{"compound": "Cu₂O (copper oxide)", "space_group": "Imma, orthorhombic", "system": "+1% biaxial strain in the (010) plane, other dimensions held", "method": "r2SCAN", "nearest-neighbor distance averaged over all atoms [Å]": 1.862, "shortest O–X distance (X in the first shell) [Å]": 1.858, "maximum first-shell bond length around oxygen [Å]": 1.869}